First-principles data

ordered K<sub>0.5</sub>Na<sub>0.5</sub>SrBr<sub>3</sub> [R3] by DFT (LDA) => CBM effective mass 0.33 m₀
Rb2Cd2OSe2 [C2/m] by mBEEF => CBM effective mass 0.26 m₀
calcium niobium oxide (CaNb<sub>2</sub>O<sub>6</sub>) [C2/m] by DFT-PBEsol => CBM effective mass 1.17 m₀
Ca<sub>4</sub>SeSF<sub>4</sub> [C2/m] by DFT (LDA) => CBM effective mass 0.54 m₀
sodium barium oxide (Na<sub>2</sub>BaO<sub>2</sub>) [P-3m1] by DFT (LDA) => CBM effective mass 0.35 m₀
indium aluminum sulfide (InAlS<sub>3</sub>) [C2/m] by BEEF-vdW => CBM effective mass 0.33 m₀
TiZrSnS6 [Cm] by rVV10 => CBM effective mass 0.72 m₀
Ba2HfPtO6 [Fm-3m] by DFT-r2SCAN (remark: doubtful) => CBM effective mass 0.46 m₀
Cd<sub>2</sub>K<sub>2</sub>STe<sub>2</sub> [C2/m] by TASK => CBM effective mass 0.42 m₀
ZnCd3P8 [P1] by DFT (LDA) => CBM effective mass 0.47 m₀
YIrH6 [R-3m] by DFT-PBEsol => CBM effective mass 0.54 m₀
Ga<sub>3</sub>In<sub>3</sub>P<sub>5</sub>As [P3m1] by DFT-r2SCAN => CBM effective mass 0.14 m₀
ordered AuInSe<sub>0.5</sub>S<sub>1.5</sub> [Cm] by DFT-r2SCAN => CBM effective mass 0.59 m₀
Ga<sub>3</sub>In<sub>2</sub>BP<sub>6</sub> [Pmm2] by DFT-PBEsol (remark: doubtful: the gap is so narrow that the bands may be inverted) => CBM effective mass 0.27 m₀
rubidium yttrium iodide (Rb<sub>3</sub>YI<sub>6</sub>) [R-3] by DFT-HSE06 (remark: doubtful) => CBM effective mass 2.23 m₀
K4BaSnSe2Te2 [Pm] by r2SCAN+rVV10+SOC => CBM effective mass 0.73 m₀